DFT (r2SCAN) predicts that C on the O site (C_O) in LaNiO₂ (space group P4/mmm, tetragonal) (1 of 16 replaced) (remark: doubtful) has a substitution energy of 5.92 eV. DFT-PBEsol gives O substituting for C in Hf4AuZnC2 (space group P-6m2) (1 in 8) a substitution energy of -3.25 eV. r2SCAN+SOC predicts that Al on the B site (Al_B) in Mg₂Rh₅GaB₂ (space group P4/mbm, tetragonal) (1 of 8 replaced) (remark: doubtful: it includes the strain energy of another functional's geometry) has a substitution energy of 0.85 eV. DFT (r2SCAN) predicts that P on the Se site (P_Se) (site 3 of 3) in Cd₄Se₃Te (space group Pm, monoclinic) (1 of 12 replaced) has a substitution energy of 2.23 eV. DFT (r2SCAN) gives O on the S site (O_S) in Ag₂ZnSnS₄ (space group I4̄2m, tetragonal) (1 of 16 replaced) a substitution energy of -0.63 eV. DFT-PBEsol gives Cd substituting for Zn in ZnGeO3 (space group Pnma) (1 in 8) (remark: doubtful: the cell isn't fully relaxed) a substitution energy of 0.90 eV. r2SCAN+SOC gives Pt on the Ir site (Pt_Ir) in SrIr₂Ge₂ (space group I4/mmm, tetragonal) (1 of 10 replaced) (remark: doubtful: it includes the strain energy of another functional's geometry) a substitution energy of -0.12 eV. SCAN+rVV10 gives Nb substituting for Ti in Ti2InN (space group P63/mmc) (1 in 16) (remark: doubtful: it includes the strain energy of another functional's geometry) a substitution energy of 1.02 eV. DFT-PBEsol gives Bi on the P site (Bi_P) in K₂AuP (space group Cmcm, orthorhombic) (1 of 8 replaced) a substitution energy of 0.57 eV. r2SCAN+rVV10 predicts that Ag on the Ni site (Ag_Ni) (next to 10 Cu and 2 Ni) in Ni₅Cu₇ (space group C2/m, monoclinic) (1 of 15 replaced) (remark: doubtful: it includes the strain energy of another functional's geometry) has a substitution energy of 0.47 eV. SOGGA11 gives Ga on the Co site (Ga_Co) in gamma′-TaCo₃ (1 of 24 replaced) a substitution energy of -0.09 eV. DFT-PBEsol gives P on the As site (P_As) in Ni₅SiAs (space group P4/mmm, tetragonal) (1 of 4 replaced) a substitution energy of -0.98 eV. OFR2 predicts that F on the O site (F_O) (site 3 of 3) in Sc₆O₅ (space group C2/m, monoclinic) (1 of 15 replaced) (remark: doubtful: it includes the strain energy of another functional's geometry) has a substitution energy of 2.27 eV. DFT-PBEsol gives Hf substituting for Ru in hcp Ru (space group P63/mmc) (1 in 36) a substitution energy of -0.36 eV. DFT (r2SCAN) predicts that Ag substituting for Cu (site 1 of 4) in Mg3YCu8 (space group Cm) (1 in 24) has a substitution energy of 0.25 eV. hybrid DFT (HSE06) predicts that Mg substituting for Ag in TiMo5IrAg (space group Pmm2) (1 in 4) has a substitution energy of -0.60 eV.